formula & symmetry & method & mean nearest-neighbour (NN) distance of francium for a coordination number of 8 [Å] & mean nearest-neighbour (NN) distance of cesium for a coordination number of 8 [Å] \\
\hline
Fr$_2$CsI$_3$Cl$_6$ & C2/m & DFT (r2SCAN) & 3.733 & 3.703 \\